1. SnCuHf (space group F-43m), in the HfIrSn lattice: GGA-PBEsol e-ph coupling constant 0.451, mean free path le of conduction electrons at 300 K 4.474 nm
2. WTi5 (space group C2/m): GGA-PBEsol bulk modulus 132 GPa
3. tetragonal palladous oxide, +2% strain applied along the [001] axis: HSE06 calculated bandgap 0.87 eV [expt.: unstrained PdO (P42/mmc): optical gap = 0.8 eV (298 K, Kramers-Kronig analysis)]
4. ordered Zn0.75Cd0.25Se (space group Amm2): HISS+SOC (remark: without LO-TO splitting) ω_max(Γ) 228 cm-1
5. Sn4Ge7Si (space group P3m1), -3% biaxial strain in (0001), no Poisson relaxation: GGA-PBEsol (remark: doubtful) N(E) within ~0.4 eV of EF 0.191 states/eV per atom, strain-induced change in total energy 21.94 meV/atom
6. Ni2KSe2 (space group I4/mmm), at 4 gigapascals: r²SCAN N(E) within ~0.2 eV of EF 1.003 states/eV per atom, isotropically averaged Drude plasma energy 3.481 eV, bare in-plane plasma frequency ωp,ab 3.858 eV, Drude plasma energy ħω_p along the c axis 2.565 eV, orientation-averaged ρλ product 12.71 10⁻¹⁶ Ω m², in-plane ρλ product 9.946 10⁻¹⁶ Ω m²
7. Au2CdF8 (space group C2/m): BEEF-vdW enthalpy of formation -1.46 eV per atom
8. BiGaNb6 (space group Pm-3): MACE-MPA-0 (machine-learned potential) longitudinal sound velocity vl (polycrystalline) 5.351 km/s, polycrystalline shear wave velocity 3.057 km/s, θD^el 382.1 K